Calculated properties

With r²SCAN, we obtain for cleavage fracture on (100) planes in TiSi (titanium silicide) (space group Pnma, No. 62) (isotypic with FeB, axes ordered b < c < a, fracture between layers 0.96 Å apart, Ti exposed on both fracture faces) a surface broken bond density D_b of 33.1 per nm² and a longitudinal modulus along the plane normal of 234 GPa.
Calculations on the La-W pair (La_Hf–W_Hf) in HfZrO4 (hafnium zirconium oxide) (space group Pc, No. 7) (polar orthorhombic phase, Hf and Zr in alternate (001) planes, charge -1, spin 1, about C1 symmetry, nucleus: La with 8 O at 2.23 to 2.92 Å, part of the defect, 3.68 Å from the atom with the most spin) with HSE06 yield a ∫(ρ↑ − ρ↓) dV over the atom's Voronoi cell of 0.004 electrons, a d-projected spin magnetization within the atom's PAW sphere of 0.003 electrons and a f-orbital spin population in the atom's PAW sphere of 0.001 electrons.
Calculations on randomly placed Ga atoms on Cu sites in Cu (space group Fm-3m) (12.0 per 100 lattice sites) with LDA on PBEsol geometries yield an electronic density of states at the Fermi energy, N(E_F) of 0.29 states/(eV atom).
Calculations on a Zn atom (bonded to 4 O; 2.85 Å from the defect) at an O vacancy holding one H (charge +1; as H on metal; the missing O was bonded to 1 Ga and 2 Zn; nearest metals Zn at 2.0 Å, Ga at 2.1 Å, Zn at 2.3 Å, Ga at 2.9 Å and Ga at 3.2 Å) in amorphous Ga-Zn oxide (Ga:Zn = 1:1) with r²SCAN (remark: such values missed their lab check; a learned potential made the glass) yield a ⁶⁷Zn C_Q of 19.8 MHz and a η (EFG) of 0.68.
With r²SCAN, we obtain for a Zn atom (bonded to 4 O; to 5 O without the defect; 2.75 Å from the defect) at interstitial H (charge +1; as a hydroxyl; nearest metals Ga at 2.5 Å, Ga at 2.6 Å, Ga at 2.6 Å, Zn at 2.7 Å and In at 2.8 Å) in amorphous In-Ga-Zn oxide (In:Ga:Zn = 2:3:1) (remark: such values missed their lab check; a learned potential made the glass) a ⁶⁷Zn C_Q of 21.0 MHz and a η (EFG) of 0.69.
Calculations on aqueous [Ru(NH3)2(H2O)4]⁴⁺ (octahedral, triplet) with ωB97M-V/SMD//B3LYP-D4 with 12 explicit outer waters yield a sum of IAO charges on the outer-shell water molecules of 1.18 e.
With r²SCAN, we obtain for the Ba-S pair (Ba_Hf–S_O) in monoclinic HfO2 (net charge +4, oxygen site of coordination number 3, defect symmetry C1) a mean S–O distance (defect S to 3 O neighbours) of 1.551 Å and a net spin magnetic moment of 0 μB.
Calculations on gaseous Zn(O2CH)2 (name: bis(formato)zinc) with G0W0@ωB97X-D3(BJ)//ωB97X-D3(BJ) (remark: not checked against measurements) yield an IE of occupied level 8, numbered from the top with degenerate levels merged of 17.4 eV, an IE of occupied level 9, numbered from the top with degenerate levels merged of 18.0 eV, an IE of occupied level 10, numbered from the top with degenerate levels merged of 18.1 eV, an IE of occupied level 11, numbered from the top with degenerate levels merged of 18.4 eV, an IE of occupied level 12, numbered from the top with degenerate levels merged of 18.5 eV and an IE of occupied level 13, numbered from the top with degenerate levels merged of 20.9 eV.
With LC-ωPBE-D3(BJ)/SMD//B3LYP-D4, we obtain for the aqueous cleavage of the Ge-O bond of Ge(SiH3)3-OH (a cluster model of SiGe) by HF2⁻ (3 further explicit waters, etchant at 1 mol/L, associative path) (remark: this method missed its lab check) a free energy of the pre-reaction complex with respect to the isolated reactants at 25 °C of 22.2 kJ mol⁻¹, a G(TS1) − ΣG(isolated reactants) at 25 °C (Ge–F bond formation and 2 H transfers) of 47.2 kJ mol⁻¹, a free energy ΔG of the reaction intermediate referenced to infinitely separated reactants (adduct, 25 °C) of 26.6 kJ mol⁻¹ and a free energy of the product complex with respect to the isolated reactants at 25 °C of 3.5 kJ mol⁻¹.
With r²SCAN, we obtain for interstitial P in Ni-Al compound Ni3Al (space group Pm-3m, No. 221) (ground-state configuration, P adjacent to 6 Ni) (remark: run without spin, though r2SCAN would give the crystal moments; rough, from a coarse k-mesh) a relaxation volume of 19.4 Å^3.
Calculations on a C atom (in CO; bonded to O, and to 3 Rh of the surface; one of 2 alike) of the adsorbed product of the step Co(C5H5)(CO)* → Co(C5H5)* + CO* (earlier: CoCp(CO)2 dissociates at its bond to CO) on clean Rh(111) (adsorbate coverage of 1.01 per nm²) with r2SCAN+rVV10 (remark: may be in another magnetic state; the product may have lower forms) yield a C–O bond length of 1.19 Å, a closest C–Rh contact distance to the surface of 2.06 Å, a maximum bond length r_max(C–Rh_surf) of 2.07 Å and a perpendicular height above the outermost heavy atom of the adsorbate-free substrate of 1.4 Å.
With r²SCAN, we obtain for Si-site S at a perfect (undissociated) screw dislocation in Si (space group Fd-3m, No. 227) (Burgers vector 1/2⟨110⟩, line along ⟨110⟩, core structure: glide set, reconstructed with a double period, one defect per 15.4 Å of line) (remark: not checked against measurements) a +1/0 charge-state transition energy at the dislocation core, referenced to the bulk valence band edge of 0.25 eV, a charge transition level ε(+2/+1) in the bulk, relative to the VBM of 0.23 eV and a charge transition level ε(+1/0) in the bulk, relative to the VBM of 0.58 eV.
Calculations on an O atom (bonded to 2 In and 1 Zn; 2.38 Å from the defect) at an O vacancy (charge +2; the missing O was bonded to 1 Ga and 3 Zn; nearest metals Zn at 2.4 Å, Zn at 2.5 Å, Zn at 2.6 Å, Ga at 2.7 Å and In at 3.1 Å) in amorphous oxide with a metal composition of In:Ga:Zn = 3:2:1 with r²SCAN (remark: such values missed their lab check; a learned potential made the glass) yield a C_Q(¹⁷O) of 5.24 MHz and a η (EFG) of 0.30.
With r2SCAN on HSE06 geometries, we obtain for Pd on Ga's site in beta-Ga2O3 (space group C2/m) (charge -1, spin 1, on the Ga site with 6 O at a mean 2.00 Å, about Cs symmetry, nucleus: Ga with 4 O at 1.84 Å, 3.29 Å from the atom with the most spin) a ∫(ρ↑ − ρ↓) dV over the atom's Voronoi cell of 0.000 electrons.
With r²SCAN, we obtain for interstitial Mg in wurtzite AlN (space group P6_3mc, No. 186) (charge-neutral) a smallest eigenvalue of the on-site force-constant matrix of Mg of 12.5 eV/Å², an on-site IFC of Mg (intermediate axis) of 13.4 eV/Å² and a largest eigenvalue of the on-site force-constant matrix of Mg of 19.1 eV/Å².
With HSE06 ΔSCF on r2SCAN geometries, we obtain for a Zn atom (neighbours O at 1.94, 2.03, 2.04 and 2.47 Å; H at 1.60 Å; nearest metal Zn at 2.92 Å; 1.6 Å from the defect) at interstitial H (charge -1; as H on metal; nearest metals Zn at 1.6 Å, Zn at 2.0 Å, Zn at 2.4 Å, Ga at 2.5 Å and Ga at 2.9 Å) in amorphous oxide of Ga and Zn in the atomic ratio 1:2 (remark: not checked against measurements; a learned potential made the glass; usually not the lowest form at this charge; includes a lasting rearrangement of the glass; without the cell's charged background, about 0.2 eV higher per unit of positive charge) a Zn 2p XPS binding energy shift vs. the mean over Zn atoms in the defect-free film of -0.18 eV.
Calculations on the reaction MoO2Br2* → MoOBr2* + O* on Si-terminated tetragonal MoSi2(112) precovered with 6.5 Br per nm² (1.24 nm² cell) with harmonic transition-state theory on r2SCAN+rVV10//rev-vdW-DF2 (remark: the same calculation in rev-vdW-DF2 missed its lab check on clean surfaces' barriers; the layer has a lower arrangement that the search missed; the saddle has no imaginary mode on a rigid slab; the surface itself rearranges; may be too fast, as any rise to the separated fragments isn't counted) yield a log10 of the reactive uptake coefficient at 300 °C, excluding site blocking by the layer of 0.0.
Calculations on an O atom (bonded to 2 In and 1 Ga; 2.69 Å from the defect) at an O vacancy with one H 4.0 Å away (charge -1; as H on metal; the missing O was bonded to 1 In, 1 Ga and 1 Zn; the metals nearest to the vacant site are Ga at 1.4 Å, In at 1.7 Å, Zn at 2.2 Å, Zn at 3.3 Å and In at 3.5 Å) in amorphous InGaZnO4 with HSE06 on r2SCAN geometries (remark: such values missed their lab check; a learned potential made the glass; metals trap two of the electrons, and in HSE06 such forms are almost never as stable as charge +1; the sign means little, as η is near 1) yield a C_Q(¹⁷O) of 4.89 MHz.
Calculations on amorphous Zn2SiO4 with one added Co atom (+3 charge state, Fermi level at the middle of the gap, averaged over supercells using the most stable site in each) with PBEsol on r2SCAN geometries (remark: not checked against measurements; a learned potential made the glass) yield a dissolution energy relative to bulk Co of 1.35 eV and a solution energy relative to an isolated Co atom of -4.47 eV.
With rev-vdW-DF2, we obtain for the reaction Ru(hfac)2(CO)2* → Ru(CF3C(O)CC(CF3)O)(hfac)(CO)2* + H* on Ru(0001) precovered with 13.2 Al per nm² (1.59 nm² cell, hfac: hexafluoroacetylacetonate) (remark: this method missed its lab check on clean surfaces' barriers; the surface itself rearranges; an adsorbed state may be short-lived; the barrier may be too high, as the path starts above the reactants' lowest state; the layer rearranges into a higher form than its reference, and a lower one may exist; the search may have missed a lower arrangement of the layer) a forward barrier E_a,fwd, referenced to the adsorbed reactant of 1.61 eV.
With r²SCAN, we obtain for Be migration by the vacancy mechanism in AuAl2 (space group Fm-3m) (on Al's site, paired with a vacancy of Al) (remark: not checked against measurements) a solute–vacancy binding energy (positive = attractive) of 0.04 eV.
With PBEsol, we obtain for the band of the O-H stretch of weakly hydrogen-bonded OH bonded to Zr (one mode per cell) at the reacting site after the step O-HfCl3* + H2O → O-HfCl2(OH)* + HCl (earlier: HfCl4 binds at O-H and loses Cl as HCl) on OH-terminated monoclinic ZrO2(-111) (4.5 bridging OH nm⁻²) (cell covering 1.3 square nanometres) (remark: the product may have lower forms) a mean internuclear distance r of the bonds taking part in the stretch of 0.976 Å.
With detailed balance with unit sticking on r2SCAN+rVV10//rev-vdW-DF2, we obtain for Co(Me-amd)2 adsorbed on Co/Si-terminated CoSi(100) (Me-amd: N,N'-dimethylacetamidinate) (remark: the same calculation in rev-vdW-DF2 missed its lab check on binding energies; the energy of spin polarization is rev-vdW-DF2's; may be bound too weakly, as this method favours another spin; the slab's lower magnetic state isn't used) a log10 of the thermal desorption rate constant k_des in s⁻¹ at 300 °C of -19.6.
Calculations on substitutional Rh on the Ge site in zincblende GeSi (modeled as ordered, uncharged defects at 1E20/cm³, 1 unpaired e⁻ each) with PBEsol (partly with r2SCAN force constants) + T-matrix and Boltzmann transport (remark: the same calculation in r2SCAN missed its lab check; leaves out scattering by the defect's spin or reorientation; rough, as its electronic state depends on the k-points; the real, disordered material conducts heat much less well) yield a drop in κ_lat at T = 300 K of 71 % and an increase in thermal resistivity at 300 K of 22 m K/kW.